DFT results

Zn2AgSc(1 1 0) (Fm-3m, No. 225), 9.0 Å slab
functional: HSE12s
calculated electronic band gap: 0.00 eV

SrCaSe2S2 (Pnc2)
functional: DFT-HSE06
mean atomic volume: 24.3 A^3/atom

CuAuY2Si2 (P-6m2, No. 187), platinum-on-copper substitution, 1 of 4 replaced
functional: PET-OMat-S (machine-learned potential)
ΔE_sub: -1.48 eV

CuNiYMg(1 1 0) (F-43m, No. 216), 6.9 Å slab
functional: DFT-HSE06
calculated electronic band gap: 0.00 eV